| compound | space group | case | theory | lowest zone-center optical phonon frequency (negative if imaginary) [cm-1] |
|---|---|---|---|---|
| Fe₄Co₃Pd | P4/mmm, tetragonal | - | PET-OMat-S (machine-learned potential) | 122.6 |
| CaAuAs | P63/mmc | - | DFT-PBEsol | -35.71 |
| C | - | two-dimensional (2D) nanosheet | CHGNet 0.3.0 (machine-learned potential) | 451.3 |
| PtAgCuAl | Pmmm, orthorhombic | - | SevenNet-l3i5 (machine-learned potential) | 79.92 |
| ScGaB₂N₄ | Amm2, orthorhombic | - | MACE-MPA-0 (machine-learned potential) | 144.0 |
| PtCuNi | F4̄3m, cubic | - | DFT-PBE | 139.1 |
| ordered HgS₀.₅Te₀.₅ | P3m1, trigonal | lattice fixed to that of Cd₂STe | DFT-PBEsol | 10.22 |
| Ga7N2P5 | R3m | - | PET-OMat-S (machine-learned potential) | 44.51 |